crystal; system; method; remark; result
(2×1)-reconstructed Si(100) carrying one H on every dimer atom; etch step (*Si)2(*SiH)SiF + HF(g) + HF(g) → (*Si)2SiF2 + *SiH2 + HF(g) (HF breaking the Si-Si dimer bond, with a second HF as the proton's relay), 1.18 nm² supercell; HSE06-D3(BJ)//r2SCAN+rVV10; "not checked against measurements; a better way to the gas may need less; other bonds change too; the product probably lies well above its usual form"; desorption energy of the gaseous product 0.34 eV
amorphous 1:1:2 indium-gallium-zinc oxide; "Zn atom (bonded to 4 O; 3.51 Å from the defect) at interstitial H (charge -1; as a hydroxyl; nearest metals Ga at 2.3 Å, Zn at 2.4 Å, Zn at 2.5 Å, Zn at 2.5 Å and In at 3.1 Å)"; HSE06 on r2SCAN geometries; "such values missed their lab check; a learned potential made the glass; it may ionize in a larger cell; metals trap two of the electrons, and in HSE06 such forms are almost never as stable as charge +1"; quadrupole coupling C_Q of ⁶⁷Zn 14.8 MHz
a-Si:H with C_H = 10 at.% (simulation cell: H12Si108); one CO molecule; rev-vdW-DF2 on r2SCAN+rVV10 geometries; "not checked against measurements; a learned potential made the glass; for the intact gas, which may also react with the glass"; solution energy at the lowest site (from the free gas, negative if bound, median over 5 cells) 0.00 eV
atomic Cl adsorbate on a free-standing single layer of WS2; θ = 0.72 nm⁻²; r2SCAN+rVV10; -; "net Bader charge on the adsorbate -0.32 e; vacuum level shift on adsorption 0.49 eV; magnitude of the adsorbate's Hirshfeld spin moment 0.52 μB"
an isolated pair of neutral Y and Te atoms; lowest electronic state found, classical scattering by the repulsive part of the potential, by centre-of-mass energy; scalar-relativistic LDA; not checked against measurements; "momentum-transfer cross section (at 100 eV) 5.59 Å²; momentum-transfer cross section (at 300 eV) 3.44 Å²; momentum-transfer cross section (at 1000 eV) 1.88 Å²; momentum-transfer cross section (at 3000 eV) 0.999 Å²"
Si4O5N2 on Si(001); "N dangling bond (backed by two Si) with S in place of the N (charge 0; 4.8 Å into the amorphous Si4O5N2 from the interface; nearest its centre are S at 0.0 Å, Si at 2.1 Å and Si at 2.1 Å) in a stack"; PBEsol on HSE06 geometries; "atoms' shifts narrowly missed their lab check; one small model of the interface"; "initial-state O 1s binding-energy shift caused by the defect (one atom 3.8 Å from the defect's centre, the lower in value of 2 sorts there) -0.05 eV; initial-state O 1s binding-energy shift caused by the defect (one atom 3.8 Å from the defect's centre, the higher in value of 2 sorts there) 0.03 eV; initial-state Si 2p binding-energy shift caused by the defect (one atom 3.8 Å from the defect's centre) 0.06 eV; initial-state O 1s binding-energy shift caused by the defect (one atom 3.9 Å from the defect's centre) -0.05 eV"
the reaction NH2NH* → NH2N* + H* on Hf/N-terminated HfN(100); -; rev-vdW-DF2; -; "N-H distance in the transition state (breaking bond) 1.50 Å; magnitude of the transition state's imaginary frequency (rigid slab) 1354 cm-1; net Bader charge on the adsorbate in the transition state -1.11 e; zero-point correction to the forward barrier -0.16 eV"
gaseous OsBr2; name: osmium dibromide; ωB97M-V//ωB97X-D3(BJ); -; "Os 5d share of the orbital emptied by vertical ionization 54 %; Os 6s share of the orbital emptied by vertical ionization 43 %; root-mean-square radius of the orbital emptied by vertical ionization 1.4 Å"
reaction TiHF3⁺(g, rearranged) → TiF3(g) + H⁺(g); -; ωB97M-V//ωB97X-D3(BJ); not checked against measurements; dissociation energy at 0 K 6.41 eV
an isolated pair of neutral Ca and Ba atoms; lowest electronic state found, relative to the separate atoms; scalar-relativistic ωB97M-V; not checked against measurements; "interaction energy (2.2 Å apart) 4.352 eV; interaction energy (2.4 Å apart) 2.763 eV; interaction energy (2.6 Å apart) 1.962 eV; interaction energy (2.8 Å apart) 1.534 eV; interaction energy (3 Å apart) 1.315 eV; interaction energy (3.25 Å apart) 0.982 eV"
amorphous 3:1:2 indium-gallium-zinc oxide; "O atom (bonded to 2 In, 1 Ga and 1 Zn; 3.09 Å from the defect) at interstitial H (charge -1; as H on metal; nearest metals Ga at 1.8 Å, In at 1.8 Å, Zn at 2.9 Å, In at 3.0 Å and In at 3.3 Å)"; r2SCAN meta-GGA; "not checked against measurements; a learned potential made the glass; usually not the lowest form at this charge; without the cell's charged background, about 0.2 eV higher per unit of positive charge; with the core hole its sign may differ"; "initial-state O 1s binding-energy shift (relative to its element's mean in the defect-free film) 0.11 eV; initial-state O 1s binding-energy shift (relative to the same atom without the defect) -0.07 eV"
dissociation of an isolated SnOCl2 molecule into SnOCl and Cl⁻ upon capture of a free electron; -; CCSD(T)//ωB97X-D3(BJ); not checked against measurements; thermochemical threshold energy at 0 K -0.58 eV